When CdO (Fm-3m) is measured, the mean surface energy is 0.5 J/m² (rough surface enthalpy from heat of dissolution of powder, heat of solution calorimetry). Within r²SCAN+rVV10, a (001)-oriented surface of CdO (space group Fm3̄m) (4.7 Å film) is found to have a surface energy of 0.96 J/m².

Within PET-OMat-S (machine-learned potential), Al_In in InPt₅P (space group P4/mmm) (1 in 4) is found to have a substitution energy of -1.10 eV.